{"compound": "Sr2MnGeSe5", "space_group": "Cmc2_1", "method": "HSE", "calculated VBM–CBM gap [eV]": 0.00}
{"compound": "NiRh3Pt4", "space_group": "C2/m", "method": "r²SCAN", "enthalpy of formation [eV/atom]": -0.02}
{"compound": "Ni2SiAs", "space_group": "Pbca", "method": "r²SCAN", "nickel 3d occupation number per atom": 8.8, "occupied Ni 3d band center relative to the Fermi level [eV]": -2.62, "silicon 3p occupation number per atom": 2.9, "occupied Si 3p band center relative to the Fermi level [eV]": -4.52, "arsenic 4s occupation number per atom": 1.7, "occupied As 4s band center relative to the Fermi level [eV]": -11.55}
{"compound": "Ba4CoTa10O30", "space_group": "Imm2", "method": "r²SCAN+U", "EFG tensor eigenvalue V_zz for Co [×10²¹ V/m²]": -3.53, "(V_xx − V_yy)/V_zz at the Co site": 0.14, "Co quadrupolar coupling constant C_Q (absolute value) [MHz]": 35.8, "highest Co NQR frequency [MHz]": 7.66}
{"compound": "Ag2Te3Se4", "space_group": "C2/c", "method": "r²SCAN+rVV10", "selenium 4p occupation number per atom": 4.4, "occupied Se 4p band center relative to the Fermi level [eV]": -2.98}
{"compound": "Mn3Zn7", "space_group": "C2/m", "method": "r²SCAN", "mean Bader basin volume V_Bader of Mn [Å^3]": 13.0, "mean Bader basin volume V_Bader of Zn [Å^3]": 14.4}
{"compound": "Y2Ti3Ge4", "space_group": "P2_1/c", "method": "r²SCAN", "intraband plasma frequency [eV]": 2.15, "rms Fermi velocity ⟨v_F²⟩^(1/2) [×10⁵ m/s]": 2.43, "product of electrical resistivity ρ and carrier mean free path λ [×10⁻¹⁶ Ω m²]": 27.8, "minimum plasma frequency [eV]": 1.92, "maximum Drude plasma frequency [eV]": 2.29, "ρ_0λ along the best axis [×10⁻¹⁶ Ω m²]": 24.8}
{"compound": "Fr3K2AgSb2", "space_group": "R-3m", "method": "r²SCAN+rVV10 shifted to the HSE06 gap", "refractive index perpendicular to the c axis at 589 nm": 3.56, "c-axis refractive index at 589 nm": 4.17}
{"compound": "Sr3Ga2(SeO3)6", "space_group": "R-3c", "method": "r²SCAN shifted to the HSE06 gap", "long-wavelength index of refraction": 1.82, "optical permittivity ε_opt": 3.30, "refractive index at 589 nm": 1.84, "birefringence Δn at long wavelengths": 0.129, "birefringence Δn at 589 nm": 0.139, "V-number": 40}
{"compound": "Cs2LiVF6", "space_group": "C2/m", "method": "r²SCAN+U", "Li quadrupolar coupling constant C_Q (absolute value) [MHz]": 0.112, "highest Li NQR frequency [MHz]": 0.057, "EFG tensor eigenvalue V_zz for V [×10²¹ V/m²]": -8.61, "(V_xx − V_yy)/V_zz at the V site": 0.71, "V quadrupolar coupling constant C_Q (absolute value) [MHz]": 10.8, "highest V NQR frequency [MHz]": 2.20}
{"compound": "Li4NdHo3Se8", "space_group": "R-3m", "method": "r²SCAN", "ΔE(VB1–VB2) [eV]": 0.04}
{"compound": "Y6Ge2BiTe3", "space_group": "C2/m", "method": "r²SCAN+rVV10", "ρλ along the worst axis [×10⁻¹⁶ Ω m²]": 49.9}